First-principles data

Na2CaGeCl6 [R3, No. 146], biaxially strained by -1.5% in the (0001) plane; r2SCAN meta-GGA; lowest optical phonon at the zone centre (negative if imaginary) 77.86 cm⁻¹; mean electronic relative permittivity 3.127; long-wavelength refractive index (mean over directions) 1.768; birefringence (extraordinary less ordinary index) 0.015
CaMgVI6 [P312, No. 149]; rev-vdW-DF2 (remark: doubtful); mean electron effective mass 2.38 m_e